Computed values

BiCuMg14 (No. 187), Al_Mg (next to 12 Mg), doped with 2.38% aluminum
functional: PBEsol
density of states within about 0.4 eV of the Fermi level: 0.385 states/eV per atom

Al3Ni3PtCo (No. 6)
functional: MS0
density of states within about 0.4 eV of the Fermi level: 0.576 states/eV per atom

FeSi2 (P4/mmm), Ni substituting for Si, 1 in 16
functional: LDA
density of states within about 0.4 eV of the Fermi level: 0.410 states/eV per atom

Co2CaSiGe (No. 107), Zn_Si, 1 in every 5 substituted
functional: optB86b-vdW
density of states within about 0.4 eV of the Fermi level: 0.546 states/eV per atom

Al4CuNi3 (No. 47), neutral Vac_Al (next to 4 Cu and 4 Ni), calculated in a cell of 32 atoms
functional: BEEF-vdW
density of states within about 0.4 eV of the Fermi level: 0.370 states/eV per atom

Zr2Ti4VN7 (Imm2), C substituting for N (site 2 of 7), 14.3% C
functional: r²SCAN
density of states within about 0.4 eV of the Fermi level: 0.432 states/eV per atom

Fe6GaGe (Fm-3m)
functional: LDA (VWN)
density of states within about 0.4 eV of the Fermi level: 0.796 states/eV per atom
spin polarisation near the Fermi level: -48.71 %
largest spin moment on one atom: 2.255 μB

GaY4AsS2 (No. 10), neutral Vac_As, calculated in a cell of 32 atoms
functional: PBEsol
density of states within about 0.4 eV of the Fermi level: 0.410 states/eV per atom

AlZr2N (No. 12)
functional: HSEsol
density of states within about 0.4 eV of the Fermi level: 0.293 states/eV per atom

TiSbTe (No. 12)
functional: PBEsol
remark: doubtful: the average over energy may be far from the value at the Fermi level itself, and can even change the other way
density of states within about 0.4 eV of the Fermi level: 0.287 states/eV per atom

CoCrP (No. 62)
functional: r²SCAN
density of states within about 0.4 eV of the Fermi level: 0.695 states/eV per atom
spin polarisation near the Fermi level: 18.19 %
largest spin moment on one atom: 2.843 μB

Yb2O2S (P-3m1), neutral Yb vacancy, 30-atom cell
functional: r²SCAN
remark: doubtful
density of states within about 0.4 eV of the Fermi level: 3.210 states/eV per atom

Sc5S6 (C2/m)
functional: PBEsol
density of states within about 0.4 eV of the Fermi level: 0.386 states/eV per atom
shear modulus (Hill average): 59.91 GPa
Young's modulus (Hill average): 146.6 GPa
Poisson's ratio (Hill average): 0.224
longitudinal speed of sound in a polycrystal: 6.992 km/s
transverse speed of sound in a polycrystal: 4.172 km/s

Ni3Co2 (No. 12)
functional: PBEsol
density of states within about 0.4 eV of the Fermi level: 1.177 states/eV per atom
spin polarisation near the Fermi level: -65.79 %
shear modulus (Hill average): 120.2 GPa
Young's modulus (Hill average): 308.3 GPa
highest zone-centre vibration of the computed cell: 280.0 cm⁻¹
largest spin moment on one atom: 1.701 μB
experiment: Co0.4Ni0.6 (alloy, Fm-3m): Young's modulus 199.07 GPa (film, electrodeposited)

Ag2Pd9Fe (No. 123), neutral Pd_Ag, calculated in a cell of 24 atoms
functional: optPBE-vdW
density of states within about 0.4 eV of the Fermi level: 1.107 states/eV per atom
spin polarisation near the Fermi level: -18.86 %
net spin moment of the cell: 10.01 μB
largest spin moment on one atom: 3.262 μB

Au12Pd3Mg (No. 123), neutral Mg_Au (site 4 of 5), calculated in a cell of 32 atoms
functional: PBEsol
density of states within about 0.4 eV of the Fermi level: 0.318 states/eV per atom